Q: What does DD-PBE0 on HSE06 geometries give for interstitial Tc in diamond cubic Si in Fd-3m (charge 0, spin 1/2, about D2d symmetry, nucleus: Tc with 10 Si at 2.43 to 2.74 Å, part of the defect and with the most spin) (remark: not checked against measurements; sensitive to the k-mesh; rough, as it's sensitive to the k-mesh)?
A: The quadrupole coupling eQVzz/h of ⁹⁹Tc is -17.3 MHz.